Relaxed structures from a DFT study of an O vacancy near the interface of amorphous La2O3 on amorphous HfO2

They can include metastable forms and reference structures, such as a clean host or a free molecule. Learned potentials proposed many of the starting structures, and made any amorphous part.

A periodic cell (Hf80La72O267), relaxed in HSE06:
419
Lattice="11 11 0 -11 11 0 0 0 24.8596" pbc="T T T"
La -9.042 9.143 0.088
La 1.99 9.239 0.076
O 4.437 6.158 0.295
Hf -1.382 7.13 0.309
La 1.215 15.68 0.281
O 4.421 17.158 0.289
Hf -1.353 18.095 0.33
O -2.728 13.152 0.367
O 8.278 13.182 0.371
La 1.145 4.746 0.477
O 0.516 7.528 0.783
O 0.581 18.312 0.838
La -3.417 10.513 0.903
La 7.584 10.543 0.905
O -10.28 10.802 0.887
O 0.747 10.895 0.891
La -6.583 12.912 1.102
La 4.389 12.944 1.094
O -2.101 19.541 1.423
O 0.289 2.949 1.536
La -3.442 4.383 1.467
O -2.174 8.493 1.476
O -5.106 8.602 1.544
O 0.283 14.069 1.494
La -3.42 15.3 1.514
O -1.453 5.58 1.623
O 5.927 8.564 1.561
O -1.59 16.689 1.783
O -8.113 8.526 2.031
O 2.881 8.587 2.047
O 6.003 11.601 2.247
O -4.972 11.575 2.27
O -7.03 14.693 2.438
O 3.746 14.79 2.362
La 4.052 5.913 2.766
La 4.029 16.99 2.833
O 1.481 5.671 2.943
O -4.639 5.767 3.018
La 0.796 11.74 3.01
La -10.202 11.773 2.973
O -4.627 16.685 2.993
La 0.759 7.887 3.17
La -6.436 9.755 3.208
La 4.586 9.763 3.196
O -7.739 11.792 3.231
O 3.279 11.797 3.184
La 0.756 18.944 3.248
La -3.269 18.625 3.321
O -2.868 3.487 3.508
La -3.289 7.7 3.471
O -1.475 11.152 3.456
O 9.561 11.259 3.52
La -0.455 4.19 3.613
O -2.84 14.454 3.592
La -0.384 15.246 3.685
O 1.549 16.883 3.769
La -3.43 12.214 4.034
La 7.54 12.239 4.024
O 6.827 9.513 4.397
O -9.932 9.947 4.427
O 1.14 9.914 4.441
O -1.262 18.815 4.437
O 0.992 2.586 4.535
O -1.181 7.779 4.467
O -4.438 9.372 4.484
O 1 13.564 4.523
La 3.49 13.779 4.518
La -7.525 13.764 4.57
O 4.176 5.025 5.026
O -7.168 8.219 5.002
O 4.24 15.967 5.026
O 4.073 8.376 5.084
O 5.775 13.291 5.236
La -4.434 4.563 5.314
O -5.242 13.26 5.277
La -4.463 15.51 5.314
La 9.822 10.05 5.609
La -1.071 10.044 5.652
O -3.685 17.655 5.663
O -0.978 4.314 5.832
O -3.658 6.718 5.782
O -0.882 15.369 5.889
La -8.357 10.486 6.134
La 2.758 10.501 6.179
O -2.574 11.781 6.169
O 8.376 11.861 6.211
La 2.529 17.437 6.27
La 2.959 6.683 6.46
La -5.357 8.245 6.53
La 6.218 8.611 6.492
O 0.812 7.371 6.633
La -1.451 17.539 6.57
O 0.571 18.643 6.62
La -1.349 6.487 6.655
O -8.235 12.88 6.728
O 2.863 13.022 6.738
La 0.391 2.567 6.822
La 0.544 13.635 6.899
O -5.926 10.48 7.088
O -10.481 10.838 7.082
O 0.659 10.838 7.113
O 5.1 10.589 7.154
O 8.579 8.722 7.431
La -4.438 12.273 7.425
La 6.561 12.446 7.46
O -1.729 8.776 7.64
O -4.278 14.626 7.746
O 6.339 14.837 7.677
O 1.657 15.58 7.681
O -8.009 8.846 7.8
O 3.058 8.764 7.788
O 4.196 17.002 7.833
O 1.438 4.181 7.987
O 4.135 5.6 8.117
La 3.892 14.629 8.211
La -7.377 14.345 8.422
La 0.707 8.858 8.501
La 0.723 19.935 8.52
O -1.457 5.912 8.937
O -1.607 17.247 8.963
O 5.924 8.058 9.081
O -5.119 8.236 9.077
La 4.409 9.981 9.342
La -6.658 10.053 9.327
O 0.496 13.397 9.302
O -3.442 11.249 9.482
O -6.284 12.377 9.477
O 7.645 13.052 9.499
La -3.316 15.715 9.539
La -3.131 4.441 9.599
La -2.898 8.949 9.602
O 4.443 12.399 9.555
La 8.197 8.332 9.671
La 0.63 15.954 9.898
O 2.142 10.333 10.012
La 4.033 17.691 9.962
O 1.722 18.111 10.022
La 0.537 5.047 10.054
La 4.118 6.683 10.059
O 1.818 7.151 10.059
O -8.91 10.325 10.076
La 9.472 11.866 10.235
La -1.254 11.975 10.212
O -0.852 20.531 10.238
O -0.721 9.612 10.346
O 2.86 15.11 10.343
O 2.657 3.611 10.548
La 2.18 12.462 10.624
O -1.86 14.383 10.574
O -1.214 3.47 10.662
La -9.036 12.309 11.044
O -5.135 15.095 11.113
O 5.913 15.095 11.11
La -4.844 12.769 11.323
La 6.059 12.793 11.329
O -7.088 8.568 11.568
O 3.977 8.606 11.612
O -3.303 17.117 11.635
O -3.033 5.784 11.812
La 1.367 8.85 11.754
La 1.337 19.77 11.764
O -2.636 12.162 12.143
O 8.3 12.209 12.173
O 0.112 12.329 12.218
O -0.002 1.19 12.289
O -3.307 9.506 12.317
O 4.439 16.891 12.306
O 4.4 5.889 12.366
O -0.161 7.105 12.363
O 7.699 9.551 12.404
O -7.113 12.561 12.357
O 3.774 12.681 12.407
O 0.905 15.656 12.395
O -0.241 18.11 12.382
O 1.015 4.694 12.514
La 3.163 3.877 12.843
Hf -4.607 5.118 12.814
La 3.132 14.959 12.752
Hf -4.641 16.176 12.805
La -1.331 3.223 12.929
La -1.35 14.197 12.883
La -2.3 7.62 13.07
O -8.958 10.739 13.21
La -2.354 18.691 13.161
Hf -6.751 7.67 13.317
O 2.031 10.671 13.276
O -3.79 14.341 13.327
Hf 4.242 7.72 13.374
O 7.203 14.301 13.38
O 2.246 7.519 13.615
Hf -2.952 10.938 13.628
O -4.95 11.764 13.61
O 6.001 11.763 13.647
O 2.232 18.435 13.55
O -4.749 7.172 13.65
O 6.224 7.186 13.715
Hf 8.031 10.993 13.68
Hf 0.713 17.149 13.824
Hf 0.773 6.193 13.856
Hf -7.099 11.347 14.025
Hf 3.847 11.375 14.024
O -1.132 9.868 14.137
Hf 0.409 11.551 14.13
Hf 0.405 0.516 14.221
O -1.124 20.853 14.201
O -6.598 9.406 14.418
O 4.412 9.445 14.466
O -1.431 12.492 14.55
O -5.762 15.391 14.491
O 5.192 15.355 14.462
O -1.42 1.467 14.6
O 1.299 2.287 14.589
O 1.32 13.252 14.633
O -0.405 4.576 14.744
O -0.419 15.543 14.722
O -3.093 16.844 14.841
O 2.401 5.028 14.918
O -3.104 5.832 14.861
Hf -4.694 13.479 14.947
O 2.369 16.004 14.87
O -0.704 7.241 15.032
O -6.806 13.007 15.047
Hf 6.274 13.456 14.977
O 4.188 12.974 15.116
O -0.686 18.217 15.055
O -3.362 8.971 15.433
O -6.542 7.034 15.46
O 4.457 7.051 15.513
O 7.645 8.938 15.483
Hf -4.442 7.118 15.736
O -3.52 11.778 15.682
O 7.473 11.761 15.709
Hf 6.549 7.103 15.782
O -8.315 10.86 15.889
O 2.717 10.864 15.939
Hf 1.117 3.701 15.97
Hf 1.123 14.684 15.968
O -2.943 3.295 16.09
Hf 4.126 4.878 16.139
Hf -1.296 8.931 16.07
O -2.942 14.326 16.064
Hf 4.121 15.874 16.115
Hf -1.291 19.896 16.112
Hf -1.602 5.468 16.161
O -0.024 11.014 16.202
Hf -1.614 16.415 16.159
O -0.014 0.019 16.258
Hf -7.064 9.077 16.405
Hf 3.947 9.096 16.449
O -5.907 10.999 16.434
O 5.112 11.002 16.54
Hf -1.72 12.426 16.668
Hf 9.27 12.438 16.718
O 2.906 3.406 16.866
O 0.409 5.661 16.897
O -5.545 14.009 16.865
O 5.442 14.039 16.886
O 2.899 14.423 16.875
O 0.392 16.634 16.897
Hf -4.186 10.258 17.021
O -2.313 7.208 17.057
Hf 6.825 10.24 17.063
O -2.304 18.168 17.076
O -0.305 2.894 17.176
O -5.076 5.574 17.195
O -5.257 8.446 17.201
O 2.223 8.362 17.213
O 5.753 8.432 17.25
Hf -7.23 12.521 17.169
Hf 3.764 12.52 17.192
O -0.322 13.889 17.169
O -5.067 16.557 17.229
O 2.218 19.361 17.186
O -2.19 10.429 17.432
O 8.822 10.418 17.453
Hf -9.548 10.333 17.583
Hf 1.44 10.338 17.567
O 3.339 17.029 17.629
O 3.35 6.017 17.655
O -0.164 8.944 17.742
O -0.149 19.922 17.776
Hf -3.893 14.644 17.878
Hf 7.108 14.666 17.874
O -2.245 4.893 18.049
O -9.133 12.364 18.061
O 1.845 12.368 18.059
O -2.255 15.868 18.061
O -7.506 10.3 18.247
O -3.092 12.814 18.211
O 7.878 12.815 18.235
Hf 1.436 6.588 18.317
O 3.474 10.298 18.296
Hf 1.424 17.573 18.305
O 1.427 4.497 19.017
Hf -6.17 6.239 18.961
Hf 4.831 6.234 18.992
O -4.768 10.306 18.968
O 6.253 10.296 19.012
O 1.419 15.495 19.016
O -0.899 1.051 19.096
O -0.889 12.035 19.132
O -6.381 12.677 19.134
Hf 0.579 2.622 19.177
Hf -2.114 6.518 19.206
O -2.528 8.496 19.243
O 4.622 12.677 19.156
Hf 0.564 13.616 19.171
Hf -2.116 17.507 19.202
O 8.473 8.492 19.251
Hf -1.153 9.997 19.335
Hf 9.844 10.009 19.341
O -4.161 6.512 19.619
O -10.082 10.325 19.59
O 0.922 10.293 19.577
O -0.141 6.95 19.653
O -4.155 17.497 19.668
O -0.148 17.922 19.658
O 4.451 15.548 19.837
O 4.443 4.538 19.858
Hf -6.54 10.783 19.94
O -3.983 14.402 19.877
O 7.037 14.434 19.881
Hf 4.474 10.781 19.958
O 2.721 6.629 20.093
O -6.228 7.925 20.078
O 4.782 7.926 20.101
Hf -4.33 8.619 20.139
O 2.71 17.623 20.086
Hf 6.682 8.607 20.176
O -1.046 3.279 20.335
O -1.067 14.281 20.32
Hf -2.568 12.841 20.358
Hf 8.443 12.861 20.366
Hf 2.43 4.666 20.841
O -2.532 10.745 20.785
O 8.507 10.758 20.811
O 1.714 13.597 20.848
Hf -5.754 13.825 20.808
Hf 5.269 13.84 20.796
Hf 2.43 15.662 20.827
O 1.714 2.607 20.859
O -7.854 9.632 21.142
O 3.155 9.641 21.166
O -0.651 20.095 21.247
O -1.937 5.863 21.285
O -0.662 9.116 21.258
O -1.935 16.848 21.294
O 5.741 9.944 21.419
O -5.274 9.952 21.392
O 0.64 5.198 21.507
Hf -9.774 9.935 21.49
Hf 1.224 9.933 21.482
O 0.645 16.189 21.522
O -6.885 12.046 21.646
O 6.715 12.681 21.645
O 4.129 12.047 21.667
O -4.298 12.669 21.651
Hf -7.395 7.633 21.839
O -3.463 7.944 21.792
O 7.579 7.94 21.824
Hf -0.18 7.01 21.946
Hf 3.612 7.64 21.855
Hf -0.182 18.003 21.937
O 3.73 14.491 22.023
O -7.285 14.48 22.055
Hf -0.872 4.029 22.305
Hf -0.897 15.018 22.275
O -4.906 15.222 22.315
O 6.116 15.237 22.314
O -1.91 2.194 22.431
O 1.536 8.118 22.438
O -1.914 13.172 22.419
O 1.54 19.105 22.428
Hf -3.646 5.944 22.495
Hf -2.451 9.564 22.534
Hf 8.593 9.557 22.55
Hf -3.656 16.923 22.489
O 3.005 5.835 22.578
O 2.988 16.829 22.587
O -5.63 6.676 22.685
O 5.385 6.685 22.693
O -9.911 11.423 22.708
O 1.104 11.418 22.71
Hf 2.482 13 22.817
Hf -8.549 13.028 22.855
Hf -6.013 10.715 23.113
Hf 5.01 10.711 23.132
O -1.355 8.041 23.333
O 0.637 3.104 23.395
O -2.606 4.402 23.42
O 0.64 14.104 23.37
O -2.62 15.375 23.404
O -1.258 19.088 23.38
Hf -3.749 13.558 23.498
Hf 7.27 13.569 23.503
Hf 4.484 4.746 23.64
O -6.9 8.822 23.638
Hf 4.509 15.764 23.612
O -0.372 5.747 23.67
O 4.12 8.818 23.653
O -0.414 16.718 23.665
O -4.308 9.435 23.818
O 6.702 9.439 23.842
O -1.899 10.693 23.988
O 9.068 10.736 23.983
O -7.631 11.59 24.126
O 3.381 11.571 24.14
O -4.944 11.967 24.205
O 6.065 11.985 24.207
O 3.055 3.416 24.429
O -3.597 6.625 24.443
O 3.075 14.376 24.367
O -3.561 17.626 24.428
La -0.525 1.425 24.596
Hf -5.33 7.745 24.641
Hf 5.701 7.736 24.631
La -0.537 12.434 24.592
O -5.141 14.609 24.776
O 5.851 14.624 24.778

A periodic cell (Hf80La72O267, charge -1, net moment 1 μB), relaxed in HSE06:
419
Lattice="11 11 0 -11 11 0 0 0 24.8596" pbc="T T T"
La -9.029 9.206 0.085
La 1.981 9.225 0.087
O 4.448 6.175 0.279
Hf -1.402 7.132 0.318
O -2.716 13.206 0.346
La 1.223 15.709 0.26
O 4.413 17.173 0.295
Hf -1.311 18.156 0.318
O 8.261 13.175 0.359
La 1.112 4.764 0.453
O 0.492 7.542 0.804
O 0.603 18.378 0.843
La 7.549 10.603 0.858
O -10.288 10.842 0.901
O 0.748 10.901 0.86
La -3.379 10.522 0.957
La -6.529 12.928 1.128
La 4.366 12.952 1.085
La -3.409 15.391 1.379
O -2.11 19.606 1.375
O 0.278 2.942 1.536
La -3.451 4.363 1.476
O -2.202 8.482 1.488
O 5.918 8.62 1.527
O 0.281 14.091 1.457
O -1.455 5.563 1.613
O -5.115 8.608 1.573
O -1.561 16.74 1.748
O 2.89 8.525 2.047
O -8.119 8.624 2.035
O 5.989 11.628 2.239
O -4.928 11.585 2.329
O 3.73 14.785 2.357
O -6.746 14.693 2.518
La 3.998 5.968 2.702
O 1.519 5.61 2.823
O -4.613 16.811 2.907
La 4.027 16.976 2.862
O -4.647 5.74 3.015
La 0.757 11.747 2.977
La -10.161 11.782 2.998
O 3.242 11.778 3.128
La 0.77 7.85 3.199
La -6.428 9.761 3.249
La 4.58 9.772 3.182
O -7.685 11.853 3.234
O -1.564 11.193 3.348
La -3.227 18.734 3.279
La 0.807 18.978 3.289
O -2.854 3.461 3.508
La -3.321 7.679 3.486
O -2.901 14.521 3.464
La -0.462 4.153 3.585
O 9.62 11.296 3.599
La -0.376 15.282 3.629
O 1.541 16.875 3.738
La 7.536 12.2 4.051
La -3.408 12.31 4.055
O -1.195 7.754 4.434
O 6.811 9.555 4.38
O 1.072 9.902 4.366
O -1.247 18.872 4.406
O 1.071 2.628 4.521
O -4.44 9.347 4.537
O -9.868 9.979 4.47
O 0.965 13.568 4.47
La 3.476 13.738 4.507
La -7.472 13.79 4.596
O -7.156 8.118 4.948
O 4.135 5.125 4.954
La -4.489 15.661 4.957
O 4.227 15.92 5.028
O 4.056 8.384 5.064
O 5.755 13.254 5.215
La -4.45 4.507 5.33
O -5.149 13.432 5.476
La -1.09 10.021 5.623
O -3.689 17.662 5.631
La 9.856 10.062 5.668
O -0.927 4.297 5.82
O -3.656 6.671 5.781
O -0.984 15.344 5.796
La 2.751 10.434 6.144
La -8.356 10.477 6.222
O -2.47 11.849 6.167
O 8.358 11.824 6.228
La 2.505 17.399 6.281
La 2.97 6.6 6.536
O 0.835 7.365 6.538
La -5.384 8.15 6.547
La 6.202 8.627 6.484
La -1.331 6.474 6.62
La -1.458 17.517 6.568
O 0.558 18.645 6.566
O -8.18 12.874 6.723
O 2.802 12.959 6.681
La 0.488 2.644 6.814
La 0.485 13.602 6.845
O -5.93 10.405 7.116
O 5.043 10.579 7.095
O 0.642 10.755 7.061
O -10.464 10.828 7.155
O 8.581 8.672 7.444
La -4.37 12.105 7.453
La 6.58 12.397 7.521
O -1.721 8.752 7.578
O 1.617 15.516 7.604
O 6.312 14.815 7.651
O -8.018 8.743 7.785
O 3.046 8.718 7.769
O 4.157 16.937 7.83
O 1.6 4.306 7.864
O 4.342 5.524 8.126
La 3.861 14.561 8.159
La -7.266 14.296 8.447
La 0.701 8.831 8.471
La 0.687 19.839 8.549
O -1.425 5.97 8.912
O -4.407 13.926 8.875
O -1.425 16.975 8.864
O -5.093 8.087 9.054
O 5.875 8.055 9.087
O 0.446 13.294 9.233
La 4.389 9.983 9.315
La -6.664 9.884 9.373
O -3.484 11.018 9.439
O 4.415 12.423 9.499
O 7.695 13.172 9.491
La -3.145 4.493 9.583
La -2.874 8.792 9.586
La 8.049 8.61 9.692
O -6.663 12.185 9.664
La -3.262 15.767 9.699
La 0.523 15.887 9.876
La 0.577 5.026 10.025
O 1.844 7.117 10.031
O 2.117 10.32 9.987
La 3.966 17.559 9.98
O 1.685 18.071 10.028
La 4.141 6.63 10.088
O -8.933 10.221 10.065
La -1.313 11.928 10.192
La 9.516 11.936 10.186
O -0.848 20.547 10.248
O -0.725 9.61 10.305
O 2.858 15.069 10.318
O 2.705 3.679 10.515
La 2.153 12.457 10.574
O -1.655 14.531 10.631
O -1.205 3.543 10.656
La -8.908 12.261 10.954
La -4.922 12.856 11.142
O 5.912 15.105 11.089
La 6.079 12.761 11.267
O -5.223 15.161 11.261
O -7.091 8.509 11.55
O 3.967 8.602 11.605
La 1.374 8.848 11.729
O -3.233 17.023 11.748
O -3.062 5.838 11.784
La 1.313 19.76 11.772
O -2.702 12.22 12.059
O 8.329 12.209 12.138
O 0.083 12.274 12.187
O 0.052 1.239 12.262
O -3.3 9.517 12.308
O 4.411 16.857 12.334
O 4.381 5.93 12.433
O -0.168 7.139 12.368
O 7.69 9.539 12.401
O -7.129 12.634 12.409
O 3.763 12.639 12.366
O 0.922 15.644 12.421
O -0.238 18.091 12.397
O 1.014 4.728 12.498
La 3.123 14.915 12.744
La 3.166 3.901 12.83
Hf -4.612 5.113 12.788
La -1.299 3.239 12.905
La -1.338 14.219 12.89
Hf -4.645 16.181 12.911
La -2.312 7.641 13.089
O -8.933 10.733 13.191
La -2.34 18.686 13.164
Hf -6.76 7.655 13.318
O 2.022 10.65 13.289
Hf 4.234 7.748 13.381
O 7.226 14.316 13.363
O -3.764 14.357 13.385
O 2.237 7.554 13.629
Hf -2.987 10.994 13.559
Hf 8.041 11.005 13.645
O -4.963 11.768 13.602
O 6.01 11.782 13.621
O 2.226 18.444 13.573
O -4.759 7.165 13.651
O 6.226 7.219 13.74
Hf 0.726 17.14 13.829
Hf 0.774 6.216 13.852
Hf -7.084 11.357 14.02
Hf 3.846 11.38 13.999
O -1.159 9.876 14.128
Hf 0.382 11.527 14.096
Hf 0.423 0.536 14.166
O -1.11 20.866 14.165
O -6.598 9.399 14.41
O 4.431 9.471 14.48
O -1.464 12.474 14.511
O -5.776 15.377 14.533
O 5.213 15.356 14.464
O -1.408 1.48 14.574
O 1.311 2.292 14.604
O 1.275 13.248 14.61
O -0.392 4.591 14.744
O -0.425 15.555 14.736
O 2.399 5.051 14.929
O -3.093 5.849 14.874
Hf 6.279 13.466 14.945
O 2.375 15.986 14.868
O -3.113 16.848 14.875
O -0.697 7.255 15.039
Hf -4.698 13.469 14.95
O -6.8 12.989 15.085
O 4.174 12.988 15.082
O -0.688 18.23 15.064
O -6.55 7.023 15.46
O 4.458 7.076 15.534
O -3.366 8.94 15.464
O 7.661 8.958 15.49
Hf -4.457 7.105 15.733
O -3.534 11.763 15.679
O 7.484 11.768 15.681
Hf 6.553 7.133 15.801
O -8.306 10.854 15.89
O 2.725 10.88 15.947
Hf 1.125 3.71 15.969
Hf 1.111 14.673 15.958
O -2.941 3.297 16.073
Hf -1.295 8.947 16.065
O -2.932 14.302 16.072
Hf 4.117 15.862 16.108
Hf -1.275 19.938 16.093
O -0.014 0.012 16.227
Hf 4.114 4.902 16.155
Hf -1.59 5.477 16.165
O -0.032 11.011 16.185
Hf -1.605 16.453 16.167
Hf -7.065 9.079 16.399
O -5.903 10.979 16.45
Hf 3.953 9.115 16.456
O 5.123 11.032 16.543
Hf -1.736 12.429 16.629
Hf 9.278 12.453 16.68
O 2.913 3.421 16.876
O 0.412 5.672 16.912
O -5.532 13.997 16.889
O 5.436 14.036 16.866
O 2.887 14.415 16.871
O 0.403 16.635 16.895
Hf -4.181 10.237 17.021
O -2.276 7.209 17.084
Hf 6.837 10.271 17.059
O -2.296 18.195 17.087
O -0.306 2.905 17.171
O -5.074 5.568 17.195
O -5.27 8.427 17.214
O 2.223 8.375 17.209
Hf -7.223 12.522 17.171
Hf 3.76 12.524 17.177
O -0.319 13.868 17.171
O -5.073 16.57 17.246
O 2.22 19.363 17.192
O 5.765 8.463 17.26
O -2.187 10.448 17.439
O 8.834 10.445 17.447
Hf -9.546 10.345 17.57
Hf 1.437 10.346 17.56
O 3.342 17.023 17.626
O 3.346 6.039 17.676
O -0.165 8.956 17.741
O -0.147 19.942 17.77
Hf -3.878 14.641 17.875
Hf 7.106 14.663 17.853
O -2.252 4.89 18.045
O -9.138 12.376 18.048
O 1.841 12.365 18.069
O -2.253 15.889 18.056
O -3.051 12.824 18.221
O 7.886 12.817 18.215
Hf 1.432 6.611 18.322
O -7.511 10.311 18.255
O 3.478 10.303 18.294
Hf 1.433 17.581 18.3
O 1.424 4.51 19.026
Hf 4.836 6.235 19.003
Hf -6.164 6.258 18.951
O -4.77 10.306 18.971
O 6.255 10.324 19.01
O 1.42 15.506 19.017
O -0.893 1.068 19.118
O -6.387 12.68 19.146
O 4.616 12.695 19.146
Hf 0.581 2.632 19.176
Hf -2.117 6.525 19.193
O -2.529 8.505 19.246
O 8.47 8.515 19.249
O -0.866 12.028 19.218
Hf 0.561 13.623 19.172
Hf -2.116 17.532 19.194
Hf -1.147 9.995 19.346
Hf 9.85 10.028 19.332
O -4.158 6.526 19.62
O -10.076 10.341 19.582
O 0.936 10.264 19.574
O -0.147 17.94 19.65
O -0.148 6.969 19.662
O -4.152 17.507 19.681
O 4.454 15.57 19.834
O 4.43 4.545 19.87
Hf -6.539 10.787 19.944
Hf 4.472 10.8 19.948
O -3.989 14.396 19.874
O 7.032 14.439 19.861
O 2.709 6.643 20.109
O -6.221 7.933 20.088
O 4.776 7.939 20.091
O 2.71 17.642 20.082
Hf -4.323 8.632 20.152
Hf 6.675 8.627 20.163
O -1.05 3.303 20.326
O -1.072 14.307 20.312
Hf -2.561 12.841 20.36
Hf 8.444 12.877 20.351
Hf 2.42 4.673 20.847
O -2.553 10.735 20.794
O 8.5 10.775 20.799
O 1.719 13.617 20.843
Hf -5.758 13.831 20.808
Hf 5.265 13.857 20.782
Hf 2.433 15.68 20.821
O 1.711 2.614 20.863
O -7.855 9.64 21.139
O 3.161 9.662 21.181
O -0.649 20.117 21.234
O -1.941 5.871 21.293
O -0.665 9.133 21.272
O -1.932 16.87 21.29
O -5.277 9.959 21.406
O 5.737 9.961 21.407
O 0.635 5.216 21.515
Hf 1.225 9.948 21.485
Hf -9.772 9.953 21.483
O 0.646 16.21 21.516
O 6.71 12.698 21.633
O -6.887 12.053 21.661
O 4.123 12.069 21.655
O -4.304 12.667 21.654
Hf -7.392 7.65 21.842
Hf 3.603 7.65 21.849
O -3.46 7.953 21.806
O 7.573 7.96 21.813
Hf -0.192 7.028 21.947
Hf -0.178 18.026 21.923
O 3.734 14.511 22.018
O -7.291 14.486 22.067
Hf -0.88 4.042 22.295
Hf -0.901 15.043 22.26
O -4.909 15.243 22.289
O 6.119 15.252 22.307
O -1.918 2.212 22.417
O 1.531 8.133 22.446
O -1.91 13.189 22.41
O 1.54 19.124 22.423
Hf -3.647 5.957 22.502
Hf 8.588 9.58 22.529
Hf -3.662 16.943 22.466
O 2.995 5.847 22.586
Hf -2.461 9.579 22.554
O 2.986 16.847 22.587
O -5.63 6.688 22.697
O 5.377 6.704 22.676
O -9.898 11.427 22.723
O 1.09 11.451 22.687
Hf 2.478 13.021 22.804
Hf -8.542 13.035 22.874
Hf -5.998 10.73 23.129
Hf 4.987 10.722 23.114
O -1.355 8.061 23.349
O 0.636 3.114 23.389
O -2.608 4.41 23.425
O 0.638 14.134 23.353
O -2.626 15.395 23.392
O -1.257 19.114 23.358
Hf -3.746 13.562 23.482
Hf 7.261 13.586 23.484
Hf 4.48 4.76 23.626
O -6.893 8.838 23.643
Hf 4.511 15.783 23.611
O -0.389 5.763 23.668
O 4.112 8.831 23.652
O -0.409 16.752 23.661
O -4.302 9.444 23.842
O 6.695 9.463 23.815
O -1.91 10.719 24.002
O 9.066 10.761 23.957
O -7.619 11.602 24.143
O 3.363 11.584 24.122
O -4.926 11.977 24.229
O 6.044 12.002 24.186
O 3.07 14.394 24.357
O -3.567 17.639 24.412
O 3.061 3.437 24.461
O -3.601 6.632 24.454
La -0.527 1.439 24.599
Hf 5.706 7.763 24.612
La -0.535 12.46 24.57
Hf -5.331 7.76 24.66
O -5.138 14.622 24.734
O 5.845 14.636 24.77
